DFT results

1. H3O⁺-promoted hydrolysis of the Si–N bond of the Si3N4 model cluster Si(NH2)F2-NHSiH3 in water, 3 further explicit waters, etchant at 1 mol/L, associative path: DLPNO-CCSD(T)/CBS//B3LYP-D4 plus ωB97M-V/SMD solvation (remark: this method missed its lab check; in ωB97M-V/SMD it lies below a neighboring minimum, so is no barrier from that side) G(TS2) − G(separated reactants) for H transfer at 25 °C -8.1 kJ mol⁻¹
2. 4H-SiC, O–P defect pair (O_{i}–P_{Si}), 4H polytype, charge 0, spin 1/2, on the hexagonal site of Si, about Cs symmetry, nucleus: C with 1 P at 1.83 Å and 3 Si at 1.84 to 1.90 Å, 1.83 Å from the atom with the most spin: r2SCAN on HSE06 geometries (remark: this charge is never the stable one; in a test radical the isotropic part was over 25% off the all-electron value) isotropic ¹³C hyperfine coupling constant 69.1 MHz, b(¹³C) (where A∥ = a + 2b) 5.96 MHz
3. PtSi thermal ALD (Pt(CH3)2(CO)2 → SiH4 pulse sequence) on PtSi(011) (Si-terminated, b < a < c), doses: 10 Pa for 2 s then 100 Pa for 10 s, with 5 s purges: a mean-field microkinetic model on rev-vdW-DF2 (worse than guessing on published processes) (remark: this model missed its lab check; growth from the precursor alone may be false; the model has no sink for the precursor's carbon, so any that stays limits growth; saturation is unsure, as dense layers rebuild the surface; by-products leave only because the model's crowding weakens their binding; unlimited, CVD-like growth from an endless supply of gas, with solid C favoured) net Pt growth per cycle at 300 °C 0.81 atoms/nm², net Si growth per cycle at 300 °C 0.81 atoms/nm², net Pt growth per cycle at 400 °C 5.1 atoms/nm², net Si growth per cycle at 400 °C 5.0 atoms/nm²
4. mono-H-terminated Si(100)-(2×1) (one H bonded to each dimer atom), etch step H2O2(g) → H2O (near the surface, with no covalent bond to it) + O (on the site's own Si and its neighbour Si), with the surface's Si-Si parted (the first reaction of H2O2 near the Si-Si back bond of (*O)(*Si)(*SiH)SiH; O inserted in one of its back bonds), 1.18 nm² cell: RPBE//r2SCAN+rVV10 (remark: r2SCAN+rVV10 missed its lab check on barriers; another bond may react more easily) activation energy E_a, referenced to the adsorbed state 0.48 eV, energy of the TS referenced to the separated reactants 0.56 eV, barrier height for the reverse reaction 5.43 eV, overall activation barrier (maximum energy increase from any state to a subsequent one) 0.56 eV
5. (010) surface of NiSi (indexed in Pnma with b as the shortest axis), initially clean, following adsorption of 10.6 fluorine atoms per nm², 1.13 nm² cell: RPBE//r2SCAN+rVV10 (remark: a rebuilt layer, which a real surface needn't reach; the starting surface has a lower form) vacuum level relative to the Fermi level 6.12 eV, work function change relative to the unmodified surface 1.58 eV
6. anatase TiO2 with 2 In for Ti and 2 Cl for O in 8 formula units, lowest arrangement found, stress-free, space group Cm: GGA-PBEsol (remark: not checked against measurements; the anatase cell is probably only metastable) calculated VBM–CBM gap 2.87 eV
7. clean TiN(100), reaction [Cl]* + Ru(EtCp)2 → EtCp* + [Cl]Ru(EtCp) (Ru(EtCp)2 = bis(ethylcyclopentadienyl)ruthenium) at a full inhibitor layer of chlorotrimethylsilane (bound by SiMe3Cl → SiC3H9* + Cl*; 2.2 per nm²), less one molecule per cell,, 1.78 nm² cell, gas at 10 Pa: transition-state theory on r2SCAN+rVV10 (remark: not checked against measurements; no saddle was found; the products lie above the transition state; with estimated vibrations) log10 of the probability of reaction per gas-surface collision at 250 °C -21.3
8. ligand dissociation AlH2(N(CH3)2)* → AlH2* + N(CH3)2* on the Al/Ir-terminated (110) facet of IrAl: optB88-vdW//rev-vdW-DF2 (remark: this method puts whole depositions too far uphill; a bond is so stretched that an adsorbate may be little more than its pieces) reaction energy with each species adsorbed separately 0.68 eV